Computed values

At the DFT-HSE06 level, Al2NaO6W (C2/c, monoclinic) shows a theoretical Eg of 2.53 eV.

At the DFT-r2SCAN level, Co3CuNi3 (P63/m, hexagonal) shows a theoretical Eg of 0.00 eV.

According to DFT-HSE06, O8TaTlZr2 (Cmmm, orthorhombic) has a theoretical Eg of 3.23 eV.

According to r2SCAN+U, Sr10Fe5WMo4O30 (P-1) has a theoretical Eg of 0.42 eV.

According to r2SCAN+rVV10, CaCsI4K (I4mm, tetragonal) has a theoretical Eg of 4.01 eV.

According to DFT-r2SCAN, Co2NiTa (R-3m, rhombohedral) has a theoretical Eg of 0.00 eV.

At the DFT-HSE06 level, BiCoTi (F-43m, cubic) shows a theoretical Eg of 1.15 eV.

At the r2SCAN+rVV10 level, BiMoTi (Cmcm, orthorhombic) shows a theoretical Eg of 0.00 eV.

According to DFT-HSE06, PZT 60/40 (Cmm2, orthorhombic) has a theoretical Eg of 3.38 eV.

According to DFT-HSE06, RbLiMgBr4 (P21/m) has a theoretical Eg of 5.12 eV.

At the GW (G0W0@r2SCAN) level, Ba2Lu2O5 (P4/mmm, tetragonal) shows a theoretical Eg of 3.80 eV.

At the DFT-HSE06 level, AuBrF6 (P21) shows a theoretical Eg of 3.93 eV.

According to DFT-HSE06, Ba2CdCl6 (P21/c) has a theoretical Eg of 5.68 eV.

At the DFT-HSE06 level, AgO4PtSc (Imma, orthorhombic) shows a theoretical Eg of 2.37 eV.

At the DFT-HSE06 level, C7H10N2O6 (P21, monoclinic) shows a theoretical Eg of 6.04 eV.

According to DFT-HSE06, CoK2O12P4 (Cc, monoclinic) has a theoretical Eg of 5.00 eV.

According to DFT-HSE06, Ba2ScAsO6 (Fm-3m) has a theoretical Eg of 4.64 eV.

According to DFT-r2SCAN, Sn5O(PO4)6 (R-3) has a theoretical Eg of 3.51 eV.

According to DFT-r2SCAN, Ga7In2Sn (Cmmm, orthorhombic) has a theoretical Eg of 0.00 eV.

At the DFT-HSE06 level, Li3RbTe2 (C2/m, monoclinic) shows a theoretical Eg of 3.21 eV.

According to DFT-r2SCAN, Pt3SiY4 (Pmm2, orthorhombic) has a theoretical Eg of 0.00 eV.

At the DFT-r2SCAN level, TaNbZn (Cmme) shows a theoretical Eg of 0.00 eV.

At the DFT-HSE06 level, O4OsPb (Cmcm, orthorhombic) shows a theoretical Eg of 0.00 eV.

According to DFT-HSE06, NbS4SrTl (P21/m, monoclinic) has a theoretical Eg of 2.97 eV.

According to DFT-HSE06, C12H24Cl2CuMn2N4O8 (P-1, triclinic) has a theoretical Eg of 3.31 eV.

According to DFT-HSE06, Ag2Cr2S6Sb (C2/m, monoclinic) has a theoretical Eg of 0.77 eV.

At the DFT-r2SCAN level, LaPt3Si (P4mm, tetragonal) shows a theoretical Eg of 0.00 eV. When LaPt3Si (P4mm) is measured, the band gap is 0 eV (a metal, no gap).

At the DFT-HSE06 level, MgO6V2Zn (Cm, monoclinic) shows a theoretical Eg of 3.18 eV.

At the DFT-HSE06 level, 1T-titanium disulfide shows a theoretical Eg of 0.62 eV. When it is measured, the band gap is 0.17 eV (1T).

According to DFT-HSE06, IrK3O6Pb (R-3c, rhombohedral) has a theoretical Eg of 1.63 eV.

At the r2SCAN+rVV10 level, Cl6F2Mn (C2/m, monoclinic) shows a theoretical Eg of 0.00 eV.

According to DFT-HSE06, NaYRuH6 (F-43m) has a theoretical Eg of 3.95 eV.